Simulation summary

formula & case & theory & remark & result \\
\hline
α-quartz GeO2 & substitutional P impurity at the Ge site, μ_i = μ_i(pure element) for every species & rev-vdW-DF2 with HSE06 band edges & not checked against measurements & defect formation energy at mid-gap -2.33 eV; stable charge state q at midgap E_F 1 e \\
bare Si(001)-(2×1) surface with rebonded SB steps & reaction SiH3Cl(g) → SiH2Cl* + H* (dissociative adsorption) at the two atoms of the upper terrace's last dimer (bare Si and bare Si), A = 4.73 nm² per surface cell & rev-vdW-DF2//r²SCAN+rVV10 & not checked against measurements; the steps were kept buckled, though a level form with spins is lower in some methods & reactant adsorption energy (negative if bound) -0.38 eV; ΔE_rxn from the separated reactants to the product -1.97 eV \\
reaction Ru(dmbd)(CO)3* → Ru(CO)3* + dmbd* on Ru(10-11) & dmbd: 2,3-dimethylbutadiene & harmonic transition-state theory on rev-vdW-DF2 & this method missed its lab check on barriers; it probably has a faster way to split; only an estimate, as no saddle converged & 200 °C forward rate constant, log10(k/s⁻¹) 8.5; 300 °C forward rate constant, log10(k/s⁻¹) 9.6; 400 °C forward rate constant, log10(k/s⁻¹) 10.4; log10 of the reactive sticking probability at 300 °C 0.0 \\
amorphous In-Ga-Zn oxide (In:Ga:Zn = 1:2:1) & H atom (neighbours Ga at 1.61 Å (which has 3 O); nearest O at 2.55 and 2.64 Å) at an O vacancy holding one H (charge 0; as H on metal; the missing O was bonded to 1 In and 2 Ga; nearest metals Ga at 1.9 Å, In at 2.6 Å, Ga at 2.7 Å, In at 3.0 Å and In at 3.6 Å) & HSE06 on r²SCAN geometries & a learned potential made the glass; this form is never the stable one in HSE06 & spin-up minus spin-down s-electron count in the atomic PAW sphere 0.006 electrons \\
ferroelectric LiNbO3 & substitutional Cr impurity at the Li site, μ_i = μ_i(pure element) for every species & HSE06 & an unsure finite-size correction; a hybrid suits this metal reservoir poorly; not checked against measurements & formation energy (charge +5, Fermi level at VBM) -10.11 eV \\
amorphous-phase Si3N4 & reaction Si-N + H2 → Si-H + H-N of one molecule with one Si-N bond, in the pre-reactive complex formed at one typical 1.75 Å bond, where the Si to be attacked has 4 N neighbours in the host and the leaving N binds 3 Si at 113° and 123° to that bond & r²SCAN+rVV10 & a learned potential made the glass & Si(attacked)–N(leaving) distance 1.74 angstrom; distance between the attacked Si and the attacking H of the molecule 2.75 angstrom; distance between the attacking H of the molecule and the transferred H 0.75 angstrom; distance between the leaving-group nitrogen and the transferring hydrogen 4.28 angstrom \\
bare α-Al2O3(0001) & C atom (in C2H6N; bonded to 3 H and N; one of 2 alike) of reacted SiMe2(NMe2)2 (split into C4H12NSi (on Al and O) and C2H6N (on Al)), coverage 0.73 per nm² & HSE06 ΔSCF on r²SCAN+rVV10 geometries & not checked against measurements; other products may be lower & ΔE_b(C 1s) vs. C bound to 3 H and one N in gaseous (CH3)2Si[N(CH3)2]2 -1.14 eV \\
a-InGaZnO4 obtained at a quenching rate of 270 K ps⁻¹ & 96 O atoms, non-defective cell, melt-quench realization 8 & r2SCAN & not checked against measurements; a learned potential made the glass & average initial-state O 1s binding energy shift of the 9 atoms bonded to 2 Ga and 1 Zn, relative to the average over all O atoms -0.03 eV; average initial-state O 1s binding energy shift of the 4 atoms bonded to 2 Ga and 2 Zn, relative to the average over all O atoms 0.24 eV; average initial-state O 1s binding energy shift of the 3 atoms bonded to 1 Ga and 2 Zn, relative to the average over all O atoms -0.16 eV; average initial-state O 1s binding energy shift of the 4 atoms bonded to 1 Ga and 3 Zn, relative to the average over all O atoms 0.09 eV; average initial-state O 1s binding energy shift of the 6 atoms bonded to 2 In and 1 Ga, relative to the average over all O atoms -0.16 eV; initial-state O 1s core-level shift (CLS) averaged over the 14 sites bonded to 2 In, 1 Ga and 1 Zn and referenced to the mean binding energy of all O sites 0.17 eV \\
short-circuited TaN(111)/Al0.67Sc0.33N(0001)/TaN(111) capacitor with a wurtzite film and Ta-terminated electrodes & 8-cation-layer film, minority cations ordered in zigzag chains, NaCl-type TaN electrodes strained to the film's lattice, monodomain, sharp interfaces & r²SCAN+rVV10 & not checked against measurements; the electrode is strained by up to 5.4% & out-of-plane strain ε_zz in the middle of the film (vs. bulk at the same in-plane lattice constants) -0.6 % \\
W in place of one Co atom 3.0 Å below the Co/Si-terminated CoSi(100) surface & - & r²SCAN+rVV10 on rescaled rev-vdW-DF2 geometries & the same calculation in rev-vdW-DF2 missed its lab check on pure metals; the slab may have a lower magnetic state; the clean slab may be magnetic & incorporation energy of W in place of Co with respect to crystalline W and ferromagnetic crystalline Co 2.28 eV \\
amorphous mixed oxide of indium, gallium and zinc in the atomic proportions 4:2:3 & O vacancy (charge +1; the missing O was bonded to 2 In and 1 Zn; nearest metals In at 2.0 Å, Zn at 2.1 Å, In at 2.2 Å, Ga at 3.5 Å and In at 3.5 Å) & LAK on r²SCAN geometries & not checked against measurements; a learned potential made the glass; it may ionize in a larger cell; this form is never the stable one in HSE06 & overall ESR hyperfine broadening from In, Ga and H nuclei (standard deviation σ) 349.6 mT; standard deviation of the full EPR spectrum due to In, Ga and H hyperfine splittings excluding the largest-contributing nucleus 105.0 mT; spin participation ratio (as a fraction of a cell of about 170 atoms) 0.056 \\
methylated amorphous SiO2 (a model of SiOCH), with 2.8 Si-CH3 and 1.4 OH per nm² & reaction O-H* + B2H6 → O-BH2* + BH3* + H2 (with further changes of bonds), 1.45 nm² cell & ωB97M-V//r²SCAN+rVV10 & r2SCAN+rVV10 missed its lab check on barriers; one patch of a glass that a learned potential made; other bonds change too; the slab may have a lower form & activation energy E_a referenced to the adsorbed state 1.16 eV; apparent activation energy relative to the separated reactants 0.71 eV \\